DFT results

Formula & Symmetry & Case & Theory & Remark & Anisotropic ¹⁹³Ir hyperfine constant b (A∥ = a + 2b) [MHz] \\
\hline
rutile TiO$_2$ & P4$_2$/mnm, tetragonal & Ir dopant on a Ti site (IrTi), charge +2, spin 3/2, about D2h symmetry, nucleus: Ir with 6 O at 1.89 to 1.94 Å, part of the defect and with the most spin & HSE06 & transition-metal guests' couplings missed their lab check; the orbital term is left out, and may be large; the isotropic part lacks core polarization; in a test radical the isotropic part was over 25% off the all-electron value & -1.09 \\